First-principles data

Formula & Symmetry & Functional & Calculated E$_g$ (direct) [eV] \\
\hline
ordered ZnS$_{0.25}$Te$_{0.75}$ & Amm2 & HSE06 hybrid DFT & 1.478 \\